formula & space group & case & method & remark & result \\
\hline
free-standing ZrO₂ slab (parent phase: monoclinic P21/c, orientation: (010), cation layers: 6) & - & with 2 × (O replaced by 2 F) on each face per 27 Å² cell & one-shot HSE06 on r2SCAN+rVV10 orbitals and geometries & not checked against measurements; the k-mesh can miss a band edge & electron affinity (from the bulk band edge, mean of both faces) 4.46 eV \\
decomposition of adsorbed Co(PF₂)(PF₃)₂ to adsorbed Co(PF₃)₂ and adsorbed PF₂ on Al/Co-terminated CoAl(110) & - & - & harmonic transition-state theory on optB88-vdW//rev-vdW-DF2 & the same calculation in rev-vdW-DF2 missed its lab check on barriers; the program warned about an electronic state; no saddle, as the path falls straight to the products & log10 of the forward rate constant in s⁻¹ (200 °C) 7.1; log10 of the forward rate constant in s⁻¹ (300 °C) 8.0; log10 of the forward rate constant in s⁻¹ (400 °C) 8.7 \\
amorphous SiO₂ with 4.1 OH/nm² & - & reaction PhSH → SPh* + H* (by S-H scission, opening one of the surface's Si-O bonds; PhSH = benzenethiol), 1.45 nm² cell, gas at 10 Pa & transition-state theory on optB88-vdW//r2SCAN+rVV10 & r2SCAN+rVV10 missed its lab check on sticking probabilities; one patch of a glass that a learned potential made; the slab has a lower form; with estimated vibrations & log10 of the rate constant of the reaction from the adsorbed state in s⁻¹ (250 °C) -3.9 \\
adsorbed CH₂NH on the Ru/Si-terminated (110) surface of CsCl-type RuSi & - & - & r2SCAN+rVV10//rev-vdW-DF2 & the same calculation in rev-vdW-DF2 missed its lab check on binding energies & harmonic free energy of adsorption at 10 Pa (200 °C) -0.02 eV; harmonic free energy of adsorption at 10 Pa (300 °C) 0.26 eV; harmonic free energy of adsorption at 10 Pa (400 °C) 0.53 eV \\
lone molybdenum adatom at a close-packed step on Mo(110) whose edge has tantalum in every second site & - & - & transition-state theory on RPBE with r2SCAN+rVV10's prefactor & the same calculation in r2SCAN+rVV10 missed its lab check on barriers; the added element's arrangement is assumed; the prefactor is assumed, and may be tenfold off & rate per path of descending the step by exchange (25 °C) 0.13 s⁻¹; rate per path of descending the step by exchange (100 °C) 58 s⁻¹; rate per path of descending the step by exchange (250 °C) 61000 s⁻¹; rate per path of descending the step by exchange (400 °C) 2.9e+06 s⁻¹ \\
bare Ru(0001) surface & - & reaction Hf(NEtMe)4 → C12H31HfN4* + H* (by C-H scission; Hf(NEtMe)4 = tetrakis(ethylmethylamido)hafnium) at a full inhibitor layer of 3-hexyne (bound by hexyne → C6H9* + ½ H2; 3.2 per nm²), less one molecule per cell,, 1.57 nm² cell & r2SCAN+rVV10 & an unconfirmed saddle & Bader charge of the reacting Ru atom at the transition state 0.03 e; Bader charge of the reacting C atom at the transition state 0.62 e; Bader charge of the reacting H atom at the transition state -0.21 e \\
bare NiAl(110) & - & intact adsorbed SiH3(NiPr2), coverage 1.08 per nm² & r2SCAN on r2SCAN+rVV10 geometries & partly dissociated, with a bond stretched by over 18% & work function with the adsorbate 3.80 eV \\
rhodium aluminide (RhAl) & No. 221 & Rhᵢ & r2SCAN meta-GGA & this method missed its lab check on diffusion in compounds & migration barrier 0.43 eV; activation energy of diffusion, formation plus migration (stoichiometric crystal at 300 °C) 7.86 eV \\
dissociation of adsorbed CH₂CHO into adsorbed CH₂CO and H on Cu(111) & - & - & rev-vdW-DF2 & this method missed its lab check & activation barrier from the adsorbed reactant 1.08 eV \\
gaseous AgH & - & - & PBE0-D3(BJ) & - & Ag-H distance (centre to ligand) 1.624 Å; intrinsic atomic orbital charge on the central Ag 0.25 e; Bader charge on the central Ag 0.18 e \\
H-passivated Si(100)-2×1 surface made up of H–Si–Si–H dimers & - & band of the C-C stretch of CH bonded to two C and Hf (2 modes per cell) at the reacting site after the step Si-H* + HfCp(NMe2)3 → Si-Hf(C5H5)(NMe2)2* + HNMe2, 1.2 nm² cell & DFT (PBEsol) & not checked against measurements; the product may have lower forms & infrared intensity (per cell, field normal to the surface) 0.4 km/mol \\
the gas-phase ion-pair formation e⁻ + CuF2 → CuF⁺ + F⁻ + e⁻ & - & - & CCSD(T)//ωB97X-D3(BJ) & not checked against measurements & thermochemical threshold energy at 0 K 10.98 eV \\
t-HfO₂ (110) slab in vacuum (P42/nmc, 6 cation layers) & - & indexed on a 3.6 × 3.6 × 5.2 Å cell, with 3 H2O taken up on each face per 26 Å² cell & HSE06 on r2SCAN+rVV10 geometries & not checked against measurements & energy relative to the bulk monoclinic (P21/c) phase and free H2O at 0 K 45.7 meV per cation; energy of the crystal that it was cut from relative to the bulk monoclinic (P21/c) phase 154.7 meV per cation \\
imidazole adsorbed on bare TiN(100) & - & coverage 0.86 per nm², intact & r2SCAN+rVV10 & - & net Bader charge on the adsorbate -0.01 e; work function change on adsorption -1.24 eV \\
fluorinated bixbyite In2O3(111), with 10.1 F per nm² & - & - & PBEsol ΔSCF on r2SCAN+rVV10 geometries & its lab check passed, but had no case like this; one of several forms of this termination & core-level O 1s binding energy (interior line, about 5 Å deep, from the vacuum level, calibrated to one measured line) 536.25 eV \\
4H-SiC & P63mc & interstitial C next to interstitial N, 4H polytype, charge +1, on the Si site with 4 C at 1.89 to 1.90 Å and the C site with 4 Si at 1.88 to 1.90 Å, atom: Si with 1 N at 1.82 Å and 3 C at 1.85 to 1.87 Å, 1.8 Å from the defect & PBEsol ΔSCF on r2SCAN geometries & such values missed their lab check; the frozen core may make Si's shifts 10 to 20% too large & core-level Si 2p binding-energy shift (relative to the same site in the perfect crystal) 0.88 eV; core-level Si 2p binding-energy shift (relative to the mean over Si's sites in the perfect crystal) 0.86 eV \\
gas-phase dissociation GaMe2(OtBu) → GaMe2 + OtBu & - & - & ωB97M-V//ωB97X-D3(BJ) & not checked against measurements & bond dissociation energy at 0 K 4.11 eV \\
otherwise clean Si(001)-2×1, with one Ga atom as the first atom's partner in its dimer & - & reaction Cl* + H* → HCl(g) (recombinative desorption) at neighbouring atoms of two dimers in one row (Si-Cl and Si-H), 2.36 nm² cell & RPBE//r2SCAN+rVV10 & r2SCAN+rVV10 missed its lab check on barriers & activation barrier 2.43 eV; reverse barrier (from the adsorbed products) 0.18 eV; overall barrier (largest rise from any state to a later one, desorption included) 2.43 eV \\
V_O in a-Ga-Zn-O (Ga:Zn = 1:1) & - & mean over sites & DD-PBE0 & a learned potential made the glass; not checked against measurements & lowest single-hop barrier (charge +2, the vacancy moves) 0.80 eV \\
Ga adatom on free-standing monovacancy graphene (one C atom missing) & - & where it lands & r2SCAN+rVV10 & - & Bader charge of Ga 1.19 e; Hirshfeld moment of Ga 0.00 μB; net spin moment 0 μB; shortest Ga-C distance 1.83 Å \\
amorphous 10:1:1 indium-gallium-zinc oxide & - & In atom (bonded to 6 O; to 7 O without the defect; 2.31 Å from the defect) at an O vacancy (charge +2; the missing O was bonded to 3 In and 1 Zn; nearest metals Zn at 2.1 Å, In at 2.2 Å, In at 2.3 Å, In at 2.3 Å and Ga at 3.4 Å) & LAK on r2SCAN geometries & such values missed their lab check, which had only other elements; a learned potential made the glass & quadrupole coupling C_Q of ¹¹⁵In 110 MHz \\
bulk zinc blende (F-43m) AlN & - & - & one-shot HSE06 on r2SCAN+rVV10 orbitals and geometries & not checked against measurements & energy relative to the bulk wurtzite (P63mc) phase 51.4 meV per cation \\
amorphous InGaZnO4 of low density (5.24 g/cm³) & - & O atom (bonded to 3 Ga at 1.87 to 1.94 Å), defect-free, quenched sample 7 & LAK on r2SCAN geometries & such values missed their lab check; a learned potential made the glass & quadrupole coupling C_Q of ¹⁷O 4.27 MHz \\
germanium (Ge) & No. 227 & coherent (111) twin boundary & r2SCAN meta-GGA & not checked against measurements & fault energy 35.4 mJ/m²; fault energy before relaxation 37.4 mJ/m² \\
HZO (HfZrO₄) & No. 7 & nearest-neighbor V_O–Ga_Hf pair, polar orthorhombic phase, Hf and Zr in alternate (001) planes, charge -1, on the O site with 2 Hf at 2.04 to 2.14 Å and 1 Zr at 2.17 Å & r2SCAN meta-GGA & such values missed their lab check & initial-state O 1s binding-energy shift from the perfect crystal (one atom 3.6 Å from the defect's centre) -0.62 eV \\
dissociation of adsorbed CH₂CCCHCHCH into adsorbed CH₂CCCHCHC and H on Rh(211) & - & - & harmonic transition-state theory on RPBE//rev-vdW-DF2 & - & log10 of the forward rate constant in s⁻¹ (200 °C) 8.6; log10 of the forward rate constant in s⁻¹ (300 °C) 9.5; log10 of the forward rate constant in s⁻¹ (400 °C) 10.1; log10 of the backward rate constant in s⁻¹ (300 °C, per site at unit coverages) 6.0 \\
N-terminated rock-salt TaN(111) / CsCl-type NiAl(110) junction & - & listed from the bottom up, matched at 11:8 surface cells, strained by up to 1.8%, each crystal's close-packed rows turned from the last one's by 8° & LAK + Landauer transport & the same calculation in r2SCAN missed its lab check on sharp joins of pure metals; an idealized interface & specific resistance 4.45 fΩ m²; mean electron reflection probability (incident from the lower TaN) 88.5 %; mean electron reflection probability (incident from the upper NiAl) 81.4 %; Landauer conductance per area 0.1910 ×10¹⁵ S/m² \\
isolated Co adatom on Co(0001) with 0.25 ML of Sn substituted into the surface layer & - & - & RPBE & the added element's arrangement is assumed & energy change on exchange with a surface atom -1.053 eV \\
CH₂CNCH₂* → CH₂CNCH* + H* on the Al-terminated RuAl(100) surface & - & - & harmonic transition-state theory on RPBE//rev-vdW-DF2 & the barrier may be too low, as DFT didn't follow the whole path & log10 of the forward rate constant in s⁻¹ (200 °C) -4.7; log10 of the forward rate constant in s⁻¹ (300 °C) -1.5; log10 of the forward rate constant in s⁻¹ (400 °C) 0.8; log10 of the backward rate constant in s⁻¹ (300 °C, per site at unit coverages) 3.5 \\
the gas-phase dissociative ionization e⁻ + Se(SiH3)2 → Se(SiH3) + SiH3⁺ + 2 e⁻ & - & - & CCSD(T)//ωB97X-D3(BJ) & not checked against measurements & thermochemical threshold energy at 0 K 11.34 eV \\
amorphous 3:1:1 indium-gallium-zinc oxide & - & O atom (bonded to 1 In, 1 Ga and 2 Zn; 3.15 Å from the defect) at interstitial H (charge -1; as H on metal; nearest metals In at 1.9 Å, In at 2.1 Å, In at 2.9 Å, In at 3.2 Å and In at 3.7 Å) & HSE06 on r2SCAN geometries & such values missed their lab check; a learned potential made the glass; usually not the lowest form at this charge; includes a lasting rearrangement of the glass; the sign means little, as η is near 1 & quadrupole coupling C_Q of ¹⁷O -2.58 MHz \\
gas-phase dissociative electron attachment e⁻ + GaMe(Me-amd) → Ga(Me-amd) + CH3⁻ & - & Me-amd: N,N'-dimethylacetamidinato & ωB97M-V//ωB97X-D3(BJ) & not checked against measurements & thermochemical threshold energy at 0 K 1.19 eV \\